amorphous InGaZnO4 (cooled at 270 K/ps), Ga atom (bonded to 5 O; 3.61 Å from the defect) at an O vacancy holding two H (charge 0; as two H on metals; the missing O was bonded to 3 Zn; nearest metals Zn at 1.6 Å, Zn at 2.1 Å, Zn at 2.3 Å, Zn at 3.1 Å and In at 3.7 Å)
functional: HSE06 on r²SCAN geometries
remark: such values missed their lab check; a learned potential made the glass
⁷¹Ga quadrupolar coupling constant C_Q: 15.2 MHz